Computed values

## NV⁻ center in 3C-SiC with three Ge cap atoms under (−2, −2, +1.2)% strain
Our DFT code (PBE) results
zero-phonon line: 1.174 eV
radiative lifetime: 68.8 ns
Stark dipole along z: 2.09 D

## OV⁰ (side C, back C) in 3C-SiC at strain ε = (+2, +2, −2)%
ΔSCF r2SCAN results
zero-phonon line: 0.8522 eV

## hBN co-doped with C (B sites (1,0), (1,1) and N sites (0,0), (1,-1)), O (N site (-1,-1)) and Be (B site (-1,-1)) at (−1, −1)% applied strain
Our DFT code (HSE06) results
zero-phonon line: 3.375 eV
Huang-Rhys factor S: 1.32
Stark dipole: 7.18 D
triplet above the ground state: 2.82 eV

## NV⁻ in diamond (ε = (−1, −1, −1)%)
VASP (PBE, k-mesh) results
zero-phonon line: 1.777 eV
Huang-Rhys factor S: 2.50
Stark dipole along z: 2.76 D